At the DFT (r2SCAN) level, a beta-NbON(001) slab (top layer N, then O) shows a calculated surface bandgap E$_{g}$ of 1.99 eV.
At the r²SCAN+rVV10 level, the (001) surface of Mg2HgZn2Se5 (space group I-4m2) (ending in half a plane of Hg over Se) shows a calculated surface bandgap E$_{g}$ of 1.41 eV.
According to DFT (r2SCAN), the (100) surface of 2-MnP4 (space group P-1) (ending in P over P and P) has a calculated surface bandgap E$_{g}$ of 0.00 eV.
At the DFT (r2SCAN) level, the (121) surface of SrAu2O4 (space group I41/a) (ending in half a plane of Au over O) shows a calculated surface bandgap E$_{g}$ of 0.00 eV.
According to DFT (r2SCAN), an InIr$_{2}$Nb$_{2}$Sb(101) slab (space group I-42d) (top layer half a plane of Ir, then NbSb) has a calculated surface bandgap E$_{g}$ of 0.00 eV.
According to DFT (r2SCAN), a (001) slab of high-pressure clinoenstatite (MgSiO$_{3}$) (space group C2/c) (top layer O, then 2 O) has a calculated surface bandgap E$_{g}$ of 4.47 eV.
According to DFT (r2SCAN), a Ba$_{3}$BO$_{3}$As(11-24) slab (space group P6$_{3}$/mmc) (top layer BaO, then BaBOAs) has a calculated surface bandgap E$_{g}$ of 1.41 eV.
According to DFT (r2SCAN), a TiPbO$_{3}$(010) slab (space group P2/c) (top layer Pb, then 2 O and Ti) has a calculated surface bandgap E$_{g}$ of 3.14 eV.
According to r²SCAN+U, an Al$_{2}$CoO$_{4}$(100) slab (space group Fd-3m) (top layer half a plane of Co, then 2 O) has a calculated surface bandgap E$_{g}$ of 2.55 eV.
According to DFT (r2SCAN), the (101) surface of Sr4AlTaO8 (space group Cmmm) (ending in Sr4AlTaO8 over Sr4AlTaO8) has a calculated surface bandgap E$_{g}$ of 3.07 eV.
At the DFT (r2SCAN) level, a PtAgTeO$_{6}$(112) slab (space group C2/c) (top layer 2 O, then 2 O and PtTe) shows a calculated surface bandgap E$_{g}$ of 0.00 eV.
According to r²SCAN+U, a CrCs$_{2}$H$_{4}$F$_{10}$(011) slab (space group P2$_{1}$/c) (top layer HF (out of HF$_{2}$), then F (out of HF$_{2}$) and CsH$_{2}$F) has a calculated surface bandgap E$_{g}$ of 0.95 eV.